KCo2O4 [Pmmn] | r2SCAN+U | ΔE$_f$: -1.34 eV atom⁻¹